Calculated properties

Mg4 O9 Ta2 [P-3, #147] | PBEsol | density ρ 5.966 g/cm³ | mean nearest-neighbour distance 1.940 Å | unit cell dimension a 5.181 Å | c lattice constant 14.44 Å
Hg4 P3 Rb1 [R-3m, #166] | r2SCAN | density ρ 7.752 g/cm³ | mean nearest-neighbour distance 2.716 Å | unit cell dimension a 4.371 Å | c lattice constant 38.10 Å | average Hg-site bond length (first coordination sphere) 2.654 Å